With HSEsol, we obtain for orthorhombic Zr2SeS [Imma] a DOS near E_F (about ±0.4 eV) of 0.436 states/eV per atom.
Calculations on v_O^× (site 1 of 4) in tetragonal Ba2Ti5O9 [P4/mmm] (32-atom supercell) with HSE yield a DOS near E_F (about ±0.4 eV) of 0.323 states/eV per atom.
With r²SCAN, we obtain for Au_Mg (site 5 of 5) in monoclinic Mg5In [C2] (1 out of 50) a DOS near E_F (about ±0.4 eV) of 0.370 states/eV per atom.
With r²SCAN+rVV10, we obtain for cubic Sc3SiC [Pm-3m] a DOS near E_F (about ±0.4 eV) of 0.422 states/eV per atom.
With r²SCAN, we obtain for Ta_Nb^× (site 3 of 3) in triclinic Ta8Nb5 [P-1] (26-atom supercell) a DOS near E_F (about ±0.4 eV) of 1.258 states/eV per atom.
Calculations on Ca substituting for Mg in MgHf2Zr [P4mm] (1 in 9) with GGA-PBEsol yield a DOS near E_F (about ±0.4 eV) of 0.914 states/eV per atom.
Calculations on v_In^× in monoclinic Sr2InAs2 [Cc] (30-atom supercell) with r²SCAN+SOC yield a DOS near E_F (about ±0.4 eV) of 0.169 states/eV per atom.
Calculations on Hf_Sc in tetragonal ScZrTe [P4/nmm] (1 out of 8) with GGA-PBEsol yield a DOS near E_F (about ±0.4 eV) of 0.703 states/eV per atom.
Calculations on ScNi2Zn [P4/mmm] with DFT-LDA yield a DOS near E_F (about ±0.4 eV) of 0.456 states/eV per atom.
Calculations on trigonal YCo2P2 [P-3m1] with BEEF-vdW yield a DOS near E_F (about ±0.4 eV) of 0.683 states/eV per atom.
With r²SCAN+SOC, we obtain for Hf2Ga2Al [P4/mbm] a DOS near E_F (about ±0.4 eV) of 0.413 states/eV per atom.
With r²SCAN, we obtain for H_O (site 1 of 4) in orthorhombic HfW2TiO8 [Cmm2] (doped with 6.25% hydrogen) a DOS near E_F (about ±0.4 eV) of 0.327 states/eV per atom.
With GGA-PBEsol, we obtain for orthorhombic Fe6PtNi5 [Cmmm] a DOS near E_F (about ±0.4 eV) of 0.851 states/eV per atom, a spin polarisation of the electronic states near the Fermi level of -23.20 % and a highest spin magnetic moment among all atomic sites of 2.670 μ_B.
Calculations on v_Y^× (next to 3 S and 3 Se) in trigonal Y3SeS2 [P-3m1] (24-atom supercell) with GGA-PBEsol yield a DOS near E_F (about ±0.4 eV) of 0.379 states/eV per atom.
With BEEF-vdW, we obtain for a neutral B interstitial in Ta2WSe4Te2 [P3m1] (36-atom cell) (remark: doubtful: the cells may differ in a second way, such as a distortion that only some of them made, so their differences needn't come from the stated change) a DOS near E_F (about ±0.4 eV) of 0.473 states/eV per atom.
Calculations on Re substituting for Mo in VMoC [P3m1] (25% Re) with vdW-DF yield a DOS near E_F (about ±0.4 eV) of 0.506 states/eV per atom.
Calculations on v_Ga^× (site 2 of 5) in tetragonal Ca2Ga7Ge [P-4m2] (30-atom supercell) with r²SCAN yield a DOS near E_F (about ±0.4 eV) of 0.262 states/eV per atom.
With HSE, we obtain for Ta7NbN6 [C2/m] a DOS near E_F (about ±0.4 eV) of 0.260 states/eV per atom and a Nb4N3–Ta4N3 mixing energy (I4/mmm endmembers as reference) of 1.897 meV/atom.
Calculations on Y_In^× in tetragonal YZnIn2 [P4/mmm] (32-atom supercell) with HSE12 yield a DOS near E_F (about ±0.4 eV) of 0.323 states/eV per atom.
Calculations on v_Cu^× in hexagonal Pt9Cu3B5 [P-62m] (34-atom supercell) with HSE yield a DOS near E_F (about ±0.4 eV) of 0.162 states/eV per atom.
Calculations on triclinic FeCo2NiPd [P-1] with r²SCAN yield a DOS near E_F (about ±0.4 eV) of 0.836 states/eV per atom, a spin polarisation of the electronic states near the Fermi level of -70.34 % and a highest spin magnetic moment among all atomic sites of 2.914 μ_B.
With r²SCAN, we obtain for orthorhombic Sc4Li2Al3Ga [Amm2] a DOS near E_F (about ±0.4 eV) of 0.695 states/eV per atom and a Sc2LiGa2–Sc2LiAl2 mixing energy (P4/mbm endmembers as reference) of 1.330 meV/atom.
Calculations on Co substituting for Rh (12-fold site) in Rh3Al [P4/mbm] (1 in 24) with v2-sregTM yield a DOS near E_F (about ±0.4 eV) of 0.846 states/eV per atom, a spin polarisation of the electronic states near the Fermi level of -2.10 %, a total spin magnetic moment of the cell of 1.207 μ_B and a highest spin magnetic moment among all atomic sites of 1.603 μ_B.
With optPBE-vdW, we obtain for rhombohedral Ba2NiGe [R3m] a DOS near E_F (about ±0.4 eV) of 0.871 states/eV per atom.